Calculated properties

According to r2SCAN+rVV10, the reaction Si-C + CH3OH → Si-OCH3 + H-C of one molecule with one Si-C bond in hydrogenated amorphous silicon carbonitride (SiCN:H) with 39% H (modelled as Si36N22C28H54) (at one 1.89 Å bond picked for a low product, with the attacked Si bonded to 1 H, 1 N and 2 C, and the leaving C to 1 H and 3 Si at angles of 90°, 110° and 146° to the bond) (remark: this method missed its lab check on reaction energies; the glass is a bond-switching model) has an energy change on reaction, starting from the free gas and the gas-free glass (negative when favoured) of -2.24 eV.

At the r2SCAN on r2SCAN+rVV10 geometries level, the reaction Si-O + NH3 → Si-NH2 + H-O of one molecule with one Si-O bond in Si27C18O45H54 model of organosilicate glass (SiCOH) with a methyl-to-silicon ratio of 2:3 (site selected as typical, Si–O distance 1.61 Å, first shell of 4 O for the attacked Si and 2 Si for the leaving O, Si–O–Si = 145°) (remark: the same calculation in r2SCAN+rVV10 missed its lab check on reaction energies; the glass is a bond-switching model) shows an energy change on reaction, starting from the free gas and the gas-free glass (negative when favoured) of 0.85 eV.

According to ωB97M-V//r2SCAN+rVV10, the reaction [C5H7O2]* + HfCl4 → Cl* + [C5H7O2]HfCl3* at a full inhibitor layer of acetylacetone (enol) (bound by Hacac + OH* → C5H7O2* + H2O; 3.1 per nm²), less one molecule per cell, on a-Ta2O5 with an OH site density of 4.7 sites/nm² (1.27 nm² surface unit cell) (remark: not checked against measurements; one patch of a glass that a learned potential made; the slab has a lower form) has a ΔE_r for forming the adsorbed products from the non-interacting reactants of -1.06 eV.

According to rev-vdW-DF2 on r2SCAN+rVV10 geometries, the reaction B-C + H2 → B-H + H-C of one molecule with one B-C bond in SiBCN (amorphous, 8 at% H, model formula Si28B24N54C8H10) (lowest of all such bonds tested) (remark: the same calculation in r2SCAN+rVV10 missed its lab check on reaction energies; the glass is a bond-switching model; this glass's gap and easiest reactions may be those of defects; the attacked bond doesn't fully break) has an energy change on reaction, starting from the free gas and the gas-free glass (negative when favoured) of -1.32 eV.

At the RPBE//rev-vdW-DF2 level, the reaction AlH2* + CuI* → AlH2I* + Cu* on the Al-terminated θ-CuAl2(001) surface (remark: this method puts whole depositions too far uphill; the surface itself rearranges) shows a reaction energy E_rxn, non-interacting separate adsorbates of 0.37 eV.

At the RPBE//rev-vdW-DF2 level, the reaction Ta(CH3O)(NH3)* → Ta(NH3)* + CH3O* on N-terminated ε-TaN(10-11) (remark: this method puts whole depositions too far uphill) shows a reaction energy E_rxn, non-interacting separate adsorbates of 0.37 eV.

According to rev-vdW-DF2, the reaction Sc(CH3NC(CH3)NCH2)(Me-amd)* → Sc(Me-amd)* + CH3NC(CH3)NCH2* on Al/Sc-terminated Al3Sc(111) (Me-amd: N,N'-dimethylacetamidinate) (remark: this method puts whole depositions too far uphill) has a reaction energy E_rxn, non-interacting separate adsorbates of 0.49 eV.

According to r2SCAN+rVV10, the reaction PhCOOH → C7H5O2* + H* (by O-H scission; PhCOOH = benzoic acid) on clean (111) facet of Cu (0.88 nm² surface unit cell) (remark: not checked against measurements) has a reaction energy before product desorption, relative to the separated reactants, with the surface annealed of -1.26 eV.

At the r2SCAN+rVV10 level, the reaction O-AlMe(OiPr)* → O-AlHMe* + Me2C=O (β-hydride elimination; following O-H* + AlMe2(OiPr) → O-AlMe(OiPr)* + CH4; the grafted Al is bonded to one O and one OH of the surface) on hydroxylated alpha-Al2O3 (0001) surface with 15.3 bridging OH groups per square nanometre (surface cell area 1.37 nm²) (remark: not checked against measurements) shows a reaction energy to the separated products of 2.55 eV, a ΔE(ads. products), pre-desorption reaction energy of 1.88 eV and an energy of desorption of the gaseous product of 0.66 eV.

At the r2SCAN+rVV10 level, the reaction [C6H5N]H* + Ru(dmpd)2 → [C6H5N]Ru(dmpd)* + Hdmpd (Ru(dmpd)2 = bis(2,4-dimethylpentadienyl)ruthenium) at a full inhibitor layer of aniline (bound by aniline → C6H6N* + ½ H2; 1.9 per nm²) on bare Ru(0001) (1.57 nm² cell) (remark: not checked against measurements) shows a ΔE_r for forming the adsorbed products from the non-interacting reactants of 0.49 eV.

At the optB88-vdW//rev-vdW-DF2 level, the elementary step MoCl5* → MoCl4* + Cl* on B-covered Mo(110) with 23.2 preadsorbed B atoms per nm² (1.12 nm² surface supercell) (remark: this method puts whole depositions too far uphill; an adsorbed state may be short-lived) shows a reaction energy E_rxn, non-interacting separate adsorbates of -3.07 eV.

According to HSE06-D3(BJ)//r2SCAN+rVV10, the reaction O-H* + Hf(MeCp)2Me(OMe) → O-Hf(MeCp)2Me* + MeOH (Hf(MeCp)2Me(OMe) = methoxo(methyl)bis(methylcyclopentadienyl)hafnium) at a full inhibitor layer of butylphosphonic acid (bound by BuPO3H2 + OH* → PC4H10O3* + H2O; 3.4 per nm²), less one molecule per cell, on a-SiO2 with an OH site density of 4.1 sites/nm² (1.45 nm² surface unit cell) (remark: not checked against measurements; a spectator ligand has slipped on or left its metal; one patch of a glass that a learned potential made; the separated products may be too high; the slab has a lower form) has a ΔE_rxn (separated reactants → separated products) of 0.67 eV.

At the RPBE//rev-vdW-DF2 level, the surface reaction cyclo[C(CHC)CHCHCHCH](a) → CHCHC(CHC)CHCH(a) on the Co(0001) facet (remark: not checked against measurements) shows a reaction energy E_rxn, non-interacting separate adsorbates of 0.52 eV.

According to r2SCAN+rVV10//rev-vdW-DF2, N loss from adsorbed MoN(PF3) to give Mo(PF3)* and N* on β-Mo2N(001) with Mo/N termination (remark: this method puts whole depositions too far uphill) has a reaction energy E_rxn, non-interacting separate adsorbates of 0.53 eV.

At the optB88-vdW//rev-vdW-DF2 level, Ti(NH2)Cl2* → Ti(HCl)(NH)Cl* on N/Ti-terminated TiN(100) (remark: this method puts whole depositions too far uphill) shows a reaction energy E_rxn, non-interacting separate adsorbates of 2.49 eV.

At the RPBE//rev-vdW-DF2 level, cyclo[CCH(O)CH2CH2CCHCH2CH]* → cyclo[CCH(O)CH2CH2CCHCHCH]* + H* on Rh(211) (remark: not checked against measurements) shows a reaction energy E_rxn, non-interacting separate adsorbates of -0.57 eV.